{"compound": "tetragonal Sr4CaMn2O6S2", "space_group": "P-4m2", "method": "DFT (r2SCAN)", "magnitude of CQ(Mn) [MHz]": 26.2, "frequency of the uppermost Mn NQR line [MHz]": 7.85, "EFG tensor eigenvalue Vzz for S [×10²¹ V/m²]": 1.92, "EFG asymmetry parameter η at the S site": 0.15, "magnitude of CQ(S) [MHz]": 3.22, "frequency of the uppermost S NQR line [MHz]": 1.62}